r²SCAN+U predicts that Ba10CuZn4W5O30 (P-1) has a formation enthalpy of -2.65 eV per atom.
r²SCAN+rVV10 gives AuInSe2 (P42/m) a formation enthalpy of -0.38 eV per atom.
r²SCAN predicts that Mg14ZrBi (P-6m2) has a formation enthalpy of -0.01 eV per atom.
r²SCAN gives YbGeF7 (P21) a formation enthalpy of -3.31 eV per atom.
r²SCAN+rVV10 predicts that C12H18CdN10O10P2 (P-1) has a formation enthalpy of -0.58 eV per atom.
r²SCAN+U predicts that NiGa(BO3)2 (P-1) has a formation enthalpy of -2.08 eV per atom.
r²SCAN+rVV10 gives cubic CsSnI3 (Pm-3m) a formation enthalpy of -1.04 eV per atom.
r²SCAN gives Sr2Mg6Ga3 (P-62m) a formation enthalpy of -0.22 eV per atom.
r²SCAN predicts that NiRuPt14 (Amm2) has a formation enthalpy of 0.02 eV per atom.
r²SCAN gives TiVC (P3m1) a formation enthalpy of -0.60 eV per atom.
r²SCAN gives SrCaH2Cl2 (P4mm) a formation enthalpy of -1.77 eV per atom.
r²SCAN predicts that Na2CaThF8 (I-4m2) has a formation enthalpy of -3.93 eV per atom.
r²SCAN predicts that CeY2Pb7 (Cmmm) has a formation enthalpy of -0.50 eV per atom.
r²SCAN+rVV10 gives AgCdCl4 (P21/c) a formation enthalpy of -0.98 eV per atom.
r²SCAN predicts that ZnSnP2O7 (P-1) has a formation enthalpy of -2.07 eV per atom.
r²SCAN gives Y3Rh2IrSn3 (P-62m) a formation enthalpy of -0.93 eV per atom.